Simulation summary

According to r²SCAN ΔSCF on r²SCAN+rVV10 geometries, a surface Ta atom (bonded to 5 N, and to F of the adsorbate; 0.5 Å below the adsorbate-free surface's top heavy atom; one of 2 alike) beside reacted CF2 (split into C (on N and Ta) and 2 × F (on Ta)) on bare cubic TaN(100), distorted (coverage 0.65 per nm²) (remark: its lab check passed, but had no case like this; the thin slab distorts; the surface is metastable, as it has a lower form; the slab is probably too thin, so it may be 0.4 eV off; its calibration, in a metal, may not carry over; other products may be lower) has a Ta 4f7/2 core-level binding energy relative to E_F (calibrated against one experimental peak) of 24.35 eV.
At the DFT-HSE06 level, the complex formed by Mg incorporated on the Si sublattice and P incorporated on the C sublattice in 4H-CSi (4H polytype, charge +2, spin 3/2, on the quasi-cubic site of C and the quasi-cubic site of Si, about C3v symmetry, nucleus: Si with 4 C at 1.85 to 1.93 Å, 1.89 Å from the atom with the most spin, mean of 3 alike) (remark: the isotropic part lacks core polarization) shows a Si-29 contact hyperfine constant of 8.64 MHz and a ²⁹Si anisotropic hyperfine parameter b (with A∥ = a + 2b) of -0.82 MHz.
At the DFT-HSE06 level, the complex formed by S incorporated on the O sublattice and a missing O atom in monoclinic HfO2 (P21/c) (at O sites with 3 Hf neighbors (average 2.08 Å) and 3 Hf neighbors (average 2.08 Å), spin moment 0 μB in the 0 charge state and 1 μB in the -1 charge state, with the 0 charge state in a metastable structure) (remark: one charge is never the lowest (negative U); the host also self-traps holes; such values missed their lab check) shows a luminescence band width at 0 K for capture of a hole by the defect with charge -1 of 0.46 eV.
At the B3LYP-D4/C-PCM level, the first transition state in the aqueous cleavage of the Si-N bond of SiF3-NHSiH3 (a cluster model of silicon nitride) by H3PO4 (1 further explicit water, etchant at 1 mol/L, associative path; at this point: Si-O forms) shows an internuclear distance of the scissile Si–N bond to the leaving group of 1.692 Å, a magnitude of the unstable-mode frequency of 65 cm⁻¹, an interatomic distance r(Si-O) for the developing bond of 2.375 Å and a bond angle between the attacking and departing groups of 81 degrees.
At the LAK ΔSCF on r²SCAN geometries level, an O atom (neighbours Ga at 1.84 Å (which has 4 O), Ga at 1.90 Å (5 O), In at 2.13 Å (5 O)) in amorphous In-Ga mixed oxide with a molar In-to-Ga ratio of 1:5 (sample 5, generated by quenching, no defect introduced) (remark: not checked against measurements; a learned potential made the glass) shows a ΔBE(O 1s) relative to the O mean in the defect-free film of 0.15 eV.
According to DFT-PBEsol, polar o-HfO2 with 6.25% of the cations replaced by Er and 1.56% of the O sites left vacant as compensation (ε = -2% (biaxial), (001) film, Hf30Er2O63 SQS supercell, uniform P reversal along the tetragonal-mediated path) (remark: not checked against measurements) has a polarisation switching barrier of 57.6 meV per formula unit, an energy of the switched state relative to the initial state, with the dopant sites unchanged of 16.6 meV per formula unit and a half the switched polarization along c of 55.0 μC/cm2.
According to LAK on r²SCAN geometries, an O atom (bonded to 3 Ga; to 1 In and 2 Ga without the defect; 3.43 Å from the defect) at an O vacancy (charge +2; the missing O was bonded to 3 Ga; nearest metals Ga at 2.0 Å, Ga at 2.1 Å, Ga at 2.2 Å, In at 3.2 Å and Ga at 3.7 Å) in amorphous In-Ga mixed oxide with a molar In-to-Ga ratio of 1:2 (remark: such values missed their lab check; a learned potential made the glass; includes a lasting rearrangement of the glass) has an oxygen-17 quadrupolar coupling C_Q of 4.34 MHz.
At the HISS level, O_i near the a-HfO2/a-InGa3Zn2O8 interface (4.1 Å from interface 2 on the a-HfO2 side, q = 0: 2 Hf + 1 O neighbours, q = -2: 5 Hf neighbours, E_F = E_VBM(a-InGa3Zn2O8), O2 molecule as reference) (remark: one site in one model; not converged with the cell's size; its depth differs with its charge; not checked against measurements) shows an E_f (q = -2) of 5.97 eV.
According to rev-vdW-DF2//r²SCAN+rVV10, the reaction Zr* + 4 F* + 3 Si(CH3)3(OCH3)(g) → ZrF(OCH3)3(g) + 3 SiF(CH3)3(g) at the added Zr atom (originally bonded to 6 F) on β-ZrF4(100) with one added ZrF4 unit (1.54 nm² cell) (remark: r2SCAN+rVV10 missed its lab check on which materials etch) has an overall reaction energy per atom removed of 1.09 eV.
At the PBEsol on HSE06 geometries level, Zn on Si's site next to interstitial Ni in diamond cubic Si (Fd-3m) (charge 0, spin 1, about C3v symmetry, nucleus: Zn with 4 Si at 2.26 to 2.52 Å and 1 Ni at 2.30 Å, part of the defect, 2.3 Å from the atom with the most spin) (remark: the ground state is unsure) shows a zinc-67 nuclear quadrupole coupling constant (NQCC) of -44.5 MHz and a Voronoi atomic spin population ρ of 0.161 electrons.
According to DFT (LDA), wurtzite-type ZnO with sodium substituted on 8.33% and scandium on 8.33% of the cation sites (zero stress, one Zn40Na4Sc4O48 special quasirandom structure (SQS)) (remark: not checked against measurements) has an ε_⊥^S (static, E ⊥ c) of 9.00 and a static dielectric constant along c at fixed strain of 10.56.
At the LC-ωPBE-D3(BJ)/SMD//B3LYP-D4 level, the reaction in which water breaks the Si-F bond of aqueous Si(OH)3-F (in neat water with 6 additional explicit waters, associative route) (remark: this method missed its lab check; the change with temperature is unreliable) shows a log10 of the per-bond transition state theory rate in s⁻¹ at 80 °C in pure H2O of 1.6 and a log10 of the per-bond transition state theory rate in s⁻¹ at 160 °C in pure H2O of 1.7.
At the LAK on r²SCAN geometries level, a Zn atom (neighbours O at 1.85, 1.88, 2.13 and 2.25 Å; nearest metal Ga at 3.03 Å; 2.21 Å from the defect) at an O vacancy (charge +2; the missing O was bonded to 2 Ga and 2 Zn; nearest metals Ga at 2.1 Å, Zn at 2.2 Å, Zn at 2.5 Å, Ga at 2.6 Å and Ga at 3.4 Å) in In-Ga-Zn oxide (amorphous, 1:2:1 metal atomic ratio) (remark: such values missed their lab check; a learned potential made the glass; the sign means little, as η is near 1) shows a ⁶⁷Zn quadrupolar coupling constant C_Q of 47.7 MHz and an EFG asymmetry parameter η of 0.96.
According to r²SCAN+rVV10, initially bare bixbyite Y2O3(111), after adsorbing 9.3 HBr per nm² (1.94 nm² cell) (remark: a rebuilt layer, which a real surface needn't reach) has a mean q_Bader(O) before modification, lifted surface O bonded to 3 added H atoms of -1.46 e and a post-modification mean Bader charge, lifted surface O bonded to 3 added H of -1.18 e.
According to HSE06 ΔSCF on r²SCAN+rVV10 geometries, a C atom (in C2H6AlO; bonded to 2 H, C and Al) of the adsorbed product of the step O-AlEt2* + H2O → O-AlEt(OH)* + C2H6 (earlier: AlEt3 monomer binds at O-H and loses Et as C2H6) on amorphous InGaZnO4 with a surface OH density of 6.9 nm⁻² (coverage = 0.86/nm2) (remark: not checked against measurements; one small patch, and a learned potential made the glass; the surface is metastable, as it has a lower form; the product may have lower forms) has a XPS chemical shift of C 1s with respect to C bound to 2 H, C and Al in gaseous triethylaluminium of -1.51 eV.
According to ωB97M-V/SMD//B3LYP-D4, Si(OSiH3)(OH)2-OH + HF2⁻ + NH4⁺ (aq), TS3 of Si-O cleavage, SiO2 cluster model (3 further explicit waters, etchant at 1 mol/L, its parts already together, associative path; at this point: Si-O breaks) has a Si-O Wiberg bond order (bond to the leaving group) of 0.23, an IAO charge on the central Si atom of 1.93 e and an intrinsic atomic orbital (IAO) charge of the departing oxygen of -0.74 e.
According to LAK on r²SCAN geometries, a Zn atom (bonded to 4 O at 1.95 to 2.10 Å) in amorphous Ga-Zn mixed oxide with a molar Ga-to-Zn ratio of 1:1 (sample 7, generated by quenching, no defect introduced) (remark: such values missed their lab check; a learned potential made the glass) has a ⁶⁷Zn quadrupolar coupling constant C_Q of -22.4 MHz.
At the DFT-HSE06 level, Li on Ga's site next to Mn on Ga's site in wurtzite GaN (P63mc) (charge 0, spin 1, about Cs symmetry, nucleus: Ga with 4 N at 1.87 to 2.04 Å, 3.21 Å from the atom with the most spin, mean of 2 alike) shows a ⁶⁹Ga nuclear quadrupole coupling eQV_zz/h of -28.9 MHz, an EFG asymmetry parameter η of 0.88, a Voronoi atomic spin population ρ of 0.007 electrons, a s-projected spin magnetization within the atom's PAW sphere of 0.003 electrons and a spin-up minus spin-down p occupation in the atom's PAW sphere of 0.006 electrons.
According to DFT-HSE06, the complex formed by Si incorporated on the Hf sublattice and Sr incorporated on the Hf sublattice in HfO4Zr (Pc) (polar orthorhombic phase, Hf and Zr in alternate (001) planes, charge -1, spin 1/2, about C1 symmetry, nucleus: Sr with 8 O at 2.35 to 2.93 Å, part of the defect, 4.54 Å from the atom with the most spin) (remark: this charge is never the stable one) has a Voronoi atomic spin population ρ of 0.005 electrons, a s-projected spin magnetization within the atom's PAW sphere of 0.001 electrons, a spin-up minus spin-down p occupation in the atom's PAW sphere of 0.002 electrons, a N_d↑ − N_d↓ in the atom's PAW sphere of 0.002 electrons and a f-orbital spin population in the atom's PAW sphere of 0.001 electrons.
At the PBEsol on r²SCAN geometries level, solute Sb atoms in CW (P-6m2) (rich limits from the elemental reference phases or the onset of spontaneous vacancy formation, neglecting secondary compound phases) (remark: not checked against measurements) shows an activation energy for interstitial diffusion at equilibrium under W-rich conditions, referenced to the most stable site of 10.97 eV and an activation energy for interstitial diffusion at equilibrium under C-rich conditions, referenced to the most stable site of 11.46 eV.
According to rev-vdW-DF2//r²SCAN+rVV10, the etch reaction LaF3(s) + 3 Hacnac(g) → La(acnac)3(g) + 3 HF(g) (acnac = 4-iminopent-2-en-2-olate) of LaF3 (bulk) (P-3c1) (remark: only r2SCAN+rVV10 has a lab check's verdict) has an overall reaction energy per atom removed of 4.60 eV.
According to DFT-r2SCAN, Si+Sn co-substituted ZrO2 with the tetragonal P42/nmc structure (cation-site fractions: 3.12% Si, 3.12% Sn) (zero stress, one Zr30SiSnO64 special quasirandom structure (SQS)) (remark: not checked against measurements) has a one third of the trace of the optical dielectric tensor of 4.99.
At the DFT-HSE06 level, O_i near the a-Al2O3/a-InGaZnO4 interface (d = 0.5 Å into a-InGaZnO4 (interface 2), coordination 1 O + 1 Zn for charge +2 and 1 Al + 2 In + 1 Zn for charge -2) (remark: one site in one model; its depth differs with its charge) shows a total spin magnetic moment (q = -2) of 0.00 Bohr magnetons, a nearest-neighbor distance of the O atom, to Al, charge state -2 of 1.900 Å and a Q(O) from IAO analysis, charge state -2 of -0.98 e.
According to r²SCAN on HSE06 geometries, the complex formed by Hf incorporated on the Al sublattice and Hf incorporated on the Al sublattice in theta-Al2O3 (C2/m) (charge +1, spin 1/2, on the Al site with 6 O at a mean 1.93 Å and the Al site with 6 O at a mean 1.93 Å, about Cs symmetry, nucleus: O with 2 Al at 1.79 to 1.94 Å and 2 Hf at 2.15 to 2.16 Å, 2.15 Å from the atom with the most spin) has an e²qQ/h for ¹⁷O of -1.69 MHz and a Voronoi atomic spin population ρ of 0.066 electrons.
According to harmonic transition-state theory on rev-vdW-DF2, AlCl3* → AlCl2* + Cl* on F-precovered Al/Rh-terminated RhAl(110) (11.9 F/nm²) (supercell area of 1.01 nm²) (remark: this method missed its lab check on clean surfaces' barriers; the surface itself rearranges; the layer rearranges into a lower form than its reference; an adsorbed state may be short-lived; it may split as it lands; counts from the reactant's rearranged layer; may include a further rebuilding of the surface; may be too fast, as any rise to the separated fragments isn't counted) has a log10 of the forward rate coefficient in s⁻¹ at 200 °C of 12.2, a log10 of the forward rate coefficient in s⁻¹ at 300 °C of 12.3 and a log10 of the forward rate coefficient in s⁻¹ at 400 °C of 12.3.
At the HSE06 ΔSCF on r²SCAN+rVV10 geometries level, a Cl atom (bonded to Ga of the surface) of reacted SiCl4 (split into Cl3Si (on As) and Cl (on Ga)) on clean (110) surface of In0.5Ga0.5As (coverage = 0.69/nm2) (remark: its lab check passed, but had no case like this; the alloy is an ordered stand-in; other products may be lower) shows a Cl 2p3/2 binding energy (referenced to the vacuum level of the adsorbate-free surface, calibrated to one measured line) of 202.73 eV.
At the r²SCAN ΔSCF on r²SCAN+rVV10 geometries level, an F atom (bonded to Ti; one of 2 alike) of intact adsorbed TiF4 on (2×2)-O_fcc/Ir(111) at θ_O = 0.25 (coverage = 0.98/nm2) (remark: its lab check passed, but had no case like this; partly dissociated, with a bond stretched by over 18%; a bond of the surface opens) shows a F 1s core-level binding energy relative to E_F (calibrated against one experimental peak) of 683.03 eV.
According to DFT-r2SCAN, the complex formed by C incorporated on the O sublattice and a Li interstitial in α-quartz O2Si (charge -1, atom: O with 1 Si at 1.55 Å and 1 Li at 1.76 Å, 1.8 Å from the defect) has a net Bader charge on O in the ground state of -1.57 e and a defect-induced change in the Bader charge on oxygen of 0.05 e.
According to transition-state theory on RPBE//r²SCAN+rVV10, the etch step NF3(g) → 2 F (each on 1 Zr) + F (on 2 Zr) + N (on 1 O), which forms NO, with the surface's Zr-O and Zr-O parted, where the NO is held as a cation (NF3 breaking its N-F bond) on bare (-111) surface of monoclinic ZrO2 (1.33 nm² supercell) (remark: not checked against measurements) has a log10 of the pseudo-first-order rate constant in s⁻¹ per free site, from the gas at 1 Torr and 25 °C of -7.8, a log10 of the pseudo-first-order rate constant in s⁻¹ per free site, from the gas at 1 Torr and 250 °C of -3.8 and a log10 of the pseudo-first-order rate constant in s⁻¹ per free site, from the gas at 1 Torr and 600 °C of -1.4.
According to optB88-vdW//rev-vdW-DF2, the reaction Ru(PhEt)(chd)* → Ru(PhEt)* + chd* on Ru(10-15) precovered with 5.9 O per nm² (1.69 nm² cell, PhEt: ethylbenzene, chd: 1,3-cyclohexadiene) (remark: the same calculation in rev-vdW-DF2 missed its lab check on clean surfaces' barriers; the barrier may be far too high, as the path may not begin at the reactant's lowest pose; the layer rearranges into a higher form than its reference, and a lower one may exist; the search may have missed a lower arrangement of the layer; only an estimate, as no saddle converged) has a transition-state energy relative to the gas-phase reactant of -2.77 eV and a transition-state destabilization relative to the clean surface, both energies referenced to the gas (positive = less stable) of 2.06 eV.
According to detailed balance with unit sticking on r²SCAN+rVV10//rev-vdW-DF2, AlCl3* on Rh(100) (remark: the same calculation in rev-vdW-DF2 missed its lab check on binding energies) has a log10 of the desorption rate constant in s⁻¹ at 200 °C of -12.9, a log10 of the desorption rate constant in s⁻¹ at 300 °C of -7.9 and a log10 of the desorption rate constant in s⁻¹ at 400 °C of -4.3.
At the DFT-r2SCAN level, Pd incorporated on the N sublattice in NZr (Fm-3m) (rich limits from the elemental reference phases or the onset of spontaneous vacancy formation, neglecting secondary compound phases) (remark: not checked against measurements) shows a heat of solution of bulk palladium at the Zr-rich limit of 2.62 eV and a heat of solution of bulk palladium at the N-rich limit of 4.84 eV.